Simulation summary

Al$_2$AsGa$_3$P$_4$ [Cm] (+2% uniaxial strain parallel to [001]) was studied in DFT-PBEsol, where its volume equals 21.0 Å³/atom.
Within SevenNet-l3i5 (machine-learned potential), AuCu9Sn2 [P3m1] (remark: without LO-TO splitting) is found to have a highest-frequency Γ mode without LO–TO splitting of 267 cm⁻¹.